Simulation summary

C_Si + F near the 4H-SiC/SiO2 interface (polar faces), 3.2 Å into the 4H-SiC from interface 1, the Si face, (0001), of 4H-SiC against SiO2 by HISS (remark: one site in one model; a metastable level in HSE06; includes a wider rearrangement of the stack; the same calculation in HSE06 missed its lab check) -> thermodynamic charge-state transition energy (+3/+2) measured from the valence band top of 4H-SiC 0.91 eV